First-principles data

r2SCAN+SOC predicts that Ca3SbAs (space group Pmmn) (remark: The undoped crystal's own electrons and holes change the coefficient by 10 μV/K or more up to 10¹⁸ per cm³ at 900 K, and the second set's often at heavier doping and lower temperature too. Those values hang on the gap, and on giving electrons and holes the same relaxation time. r2SCAN usually makes a gap too narrow. HSE06 gives these bands a gap of 1.19 eV) has an undoped electrical conductivity over relaxation time along the a axis at 600 K of 0.00026 ×10¹⁸ per Ω m s, an undoped electrical conductivity over relaxation time along the a axis at 900 K of 0.013 ×10¹⁸ per Ω m s, an undoped electrical conductivity over relaxation time along the b axis at 600 K of 0.00038 ×10¹⁸ per Ω m s, an undoped electrical conductivity over relaxation time along the b axis at 900 K of 0.017 ×10¹⁸ per Ω m s, an intrinsic electrical conductivity in the c direction divided by the relaxation time at 600 K of 0.00023 ×10¹⁸ per Ω m s and an intrinsic electrical conductivity in the c direction divided by the relaxation time at 900 K of 0.013 ×10¹⁸ per Ω m s. r2SCAN+SOC gives Al$_{6}$C$_{3}$N$_{2}$ (space group R$\bar{3}$m) (remark: The undoped crystal's own electrons and holes change the coefficient by 10 μV/K or more up to 10²⁰ per cm³ at 300 K, up to 10²¹ at 600 K and up to 10²¹ at 900 K, and the second set's often at heavier doping and lower temperature too. Those values, of which some even have their sign reversed, hang on the gap, and on giving electrons and holes the same relaxation time. r2SCAN can close a real gap. HSE06 gives these bands a gap of 0.40 eV) a σ/τ (undoped, 300 K) of 6.1 ×10¹⁸ per Ω m s, a σ/τ (undoped, 600 K) of 13 ×10¹⁸ per Ω m s and a σ/τ (undoped, 900 K) of 19 ×10¹⁸ per Ω m s.